crystal & method & remark & valence offset (film less substrate) [eV] & conduction offset (film less substrate) [eV] \\
\hline
C(111) [Fd-3m]/Tl2PtCl6(111) [Fm-3m] heterojunction & r2SCAN+rVV10 with HSE06 band edges & - & 0.322 & 3.07 \\
InSe(0001) [R3m]/RbHoSe2(0001) [R-3m] heterojunction & r2SCAN+rVV10 with HSE06 band edges & 4f levels left out & -1.15 & -2.59 \\
Fm-3m ScN(100) on P42/mnm ZnF2(100) & r2SCAN+rVV10 with HSE06 band edges & - & 5.25 & 0.0182 \\
I41/amd HfSiO4(101) on P42/mnm MgF2(110), fit 3 & r2SCAN+rVV10 with HSE06 band edges & - & 3.19 & 0.849 \\
P63/m Si3N4(0001) on P-3m1 HfS2(0001) & r2SCAN+rVV10 with HSE06 band edges & - & 0.989 & 4.93 \\
Pa-3 MgSe2(100) on Fm-3m NaBr(100), fit 2 & r2SCAN+rVV10 with HSE06 band edges & - & 1.30 & -1.37 \\
RuAs2(101) [Pnnm]/Rb2P3(011) [Fmmm] heterojunction & r2SCAN+rVV10 with HSE06 band edges & - & -0.0264 & -0.385 \\
LaCrO3(100) [Pnma]/Si(110) [Fd-3m] heterojunction, lattice match 2 & r2SCAN+rVV10 with HSE06 band edges & - & -2.35 & 0.944 \\
GaSb(110) [F-43m]/Sr3P2O8(01-12) [R-3m] heterojunction & r2SCAN+rVV10 with HSE06 band edges & - & 3.73 & -3.19 \\
Gd3GaO6(110) [Cmc21]/YN(100) [Fm-3m] heterojunction & r2SCAN+rVV10 with HSE06 band edges & 4f levels left out & -2.43 & 1.83 \\
CaMg2Sb2(0001) [P-3m1]/BaB2Se6(001) [Cmce] heterojunction & r2SCAN+rVV10 with HSE06 band edges & - & 1.65 & 0.237 \\
F-43m InAs(110) on P42/nmc HfO2(100) & r2SCAN+rVV10 with HSE06 band edges & - & 2.94 & -3.07 \\